DFT results

formula & space group & case & method & remark & activation energy for migration in the most favorable orientation, (001) biaxial strain of +2% [eV] \\
\hline
CaF2 & Fm-3m & Ag migration by the interstitial mechanism, path: the lowest for long-range travel, charge 0 & r2SCAN & the supercell may bias an open shell's anisotropy; it may have changed its form; not checked against measurements & 0.930 \\